* CdSn [#221]: r2SCAN average DOS within approximately ±0.2 eV of the Fermi level 0.466 states/eV per atom, ħω_p (directional average) 9.963 eV, direction-averaged ρλ 7.213 10⁻¹⁶ Ω m²
* O4SiZn2 [#36]: HSE06 highest Gamma-point phonon wavenumber of the calculated cell 840.7 cm⁻¹
* V2AlC MAX phase [P63/mmc], -3% uniaxial strain along [11-20], other dimensions held: r2SCAN average DOS within approximately ±0.2 eV of the Fermi level 0.510 states/eV per atom, E_strain 12.60 meV/atom, σ_uniaxial (tensile > 0) -11.58 GPa
* Al2La2S3Se [#8]: PBEsol enthalpy of formation -1.50 eV per atom